First-principles data

Within r2SCAN+rVV10, a C atom (in C8H24N4Ta; bonded to 3 H and N; one of 8 alike) of the adsorbed product of the step O-H* + Ta(NMe2)5 → O-Ta(NMe2)4* + HNMe2 on hydroxylated wurtzite ZnO(10-10), with 3.0 terminal OH, 3.0 bridging OH and 3.0 H2O per nm² of surface (surface coverage 0.75 nm⁻²) (remark: the product may have lower forms) is found to have a smallest bonded C–H distance of 1.09 Å, a C-H bond length (max) of 1.10 Å, an internuclear distance of the carbon-nitrogen bond of 1.45 Å and a height z (z = 0 at the top heavy atom of the adsorbate-free surface) of 1.8 Å.
Within r2SCAN meta-GGA, an O atom (bonded to 3 In; 3.40 Å from the defect) at an O vacancy with one H 2.8 Å away (charge -1; as H on metal; the missing O was bonded to 2 In and 1 Zn; the metals nearest to the vacant site are In at 1.8 Å, Zn at 1.9 Å, In at 2.5 Å, Zn at 2.7 Å and In at 3.6 Å) in amorphous In-Zn oxide (In:Zn = 5:1) (remark: not checked against measurements; a learned potential made the glass; it may ionize in a larger cell; metals trap two of the electrons, and in HSE06 such forms are almost never as stable as charge +1; without the cell's charged background, about 0.2 eV higher per unit of positive charge; with the core hole its sign may differ) is found to have an O 1s XPS binding energy shift (initial-state approximation) referenced to the mean of all O sites in the defect-free film of -0.57 eV and a defect-induced initial-state shift in the O 1s binding energy of the same atom of -0.08 eV.
An O atom (bonded to 3 In; 2.78 Å from the defect) at interstitial H (charge -1; as a hydroxyl; nearest metals In at 2.6 Å, In at 2.7 Å, In at 2.7 Å, In at 2.9 Å and In at 2.9 Å) in amorphous-phase In2O3 was studied in r2SCAN meta-GGA (remark: not checked against measurements; a learned potential made the glass; metals trap two of the electrons, and in HSE06 such forms are almost never as stable as charge +1; includes a lasting rearrangement of the glass; without the cell's charged background, about 0.2 eV higher per unit of positive charge; with the core hole its sign may differ), where its O 1s XPS binding energy shift (initial-state approximation) referenced to the mean of all O sites in the defect-free film equals -0.46 eV and its defect-induced initial-state shift in the O 1s binding energy of the same atom equals -0.11 eV.
Within LAK, Si on Ti's site in a stack of amorphous HfO2 and amorphous SiO2 between TiN(001) electrodes with 1.7 more O per nm² (in the electrode's outer plane at interface 1 (with the amorphous HfO2), at a site bonded to 5 N + 1 O, 8.6×10¹³ per cm²) (remark: one site in one model; only its sign was checked against measurements) is found to have an electron Schottky barrier shift (positive if the effective work function rises) of -0.10 eV.
A defect pair of a lanthanum dopant on a hafnium site and a fluorine dopant on an oxygen site in monoclinic hafnia (energetically preferred configuration in each charge state) was studied in HSE06 hybrid DFT (remark: not checked against measurements), where its defect relaxation volume in charge state -2 at EF = E_VBM equals 14.2 Å³, its relaxation volume at charge -2, Fermi level at the bottom of the conduction band equals 14.1 Å³, its strain derivative of the defect formation energy, dE_f/dε, for biaxial tension in the (001) plane, q = -2, EF at the VBM equals -228 meV/% and its dE^f/dε under [100] uniaxial tension, charge state -2, EF = EV equals -97 meV/%.
A carbon dopant on a gallium site in cubic GaAl3P4 in P-43m, cubic (ordered phase of the alloy) was studied in G0W0@r2SCAN + r2SCAN relaxation energies (remark: a charge may not be stable; not converged with the cell's size; not checked against measurements), where its (+/0) level relative to the valence band maximum equals 1.87 eV and its (0/−) level relative to the valence band maximum equals 1.90 eV.
the elementary step SiH2I2* → SiH2I* + I* on tetragonal MoSi2(112) (Si termination) with N(CH3)2 pre-adsorbed at 4.0 per nm² (periodic surface cell of 1.24 square nanometres) was studied in RPBE//rev-vdW-DF2 (remark: the barrier may be too high, as the path starts above the reactants' lowest state; the surface itself rearranges; the layer rearranges into a higher form than its reference, and a lower one may exist; DFT didn't follow the whole path; the reactant is unbound in this method, so this means little), where its Ea from the adsorbed reactant equals 2.70 eV.
A defect pair of a germanium dopant on a zirconium site and a fluorine dopant on an oxygen site in baddeleyite (zirconium dioxide) (charge 0, spin 1/2, on the O site with 3 Zr at a mean 2.09 Å, about C1 symmetry, nucleus: O with 3 Zr at 2.11 to 2.19 Å, 2.43 Å from the atom with the most spin) was studied in r2SCAN on HSE06 geometries (remark: this charge is never the stable one; in a test radical the isotropic part was over 25% off the all-electron value), where its isotropic ¹⁷O HFCC equals -35.6 MHz and its anisotropic ¹⁷O hyperfine coupling constant b (A∥ = a + 2b) equals -7.77 MHz.